Computed values

| Compound | Space group | System | Theory | avg. distance from Ni to its 6 NNs [Å] |
|---|---|---|---|---|
| BaNiPdGa | P2/m, #10 | 1/1 SL | r2SCAN | 2.534 |